DFT results

## Cl-decorated O vacancy near the interface of amorphous HfO2 on amorphous SiO2, distance from interface 1 into the amorphous HfO2: 1.2 Å
r2SCAN meta-GGA results
remark: one site in one model; a nearby site is lower; a lower state of another sort isn't counted; a lower structure may be missing; includes a wider rearrangement of the stack; not checked against measurements
energy change on passivation, atoms exchanged with Cl2 molecules, Fermi level at midgap of amorphous HfO2 (negative if exothermic): -2.92 eV
ΔE of the reaction defect + HCl → passivated defect + 1/2 H2 at E_F = midgap of amorphous HfO2 (ΔE < 0 exothermic): -1.95 eV

## Ge dangling bond backed by Si_2Ge, with added Cl, in the interface region of SiO2 on a strain-relaxed Si0.5Ge0.5(001) substrate, 1.4 Å from interface 1 on the Si0.5Ge0.5 side
HSE06 hybrid DFT results
remark: one site in one model; the site was built around H, so may be tight; a lower structure may be missing; not checked against measurements
defect passivation energy with a reservoir of Cl2 molecules and a mid-gap Fermi level in Si0.5Ge0.5 (negative for an exothermic reaction): -1.49 eV
passivation energy ΔE_pass with HCl as precursor and 1/2 H2 as by-product (negative = exothermic), E_F at midgap of Si0.5Ge0.5: -0.51 eV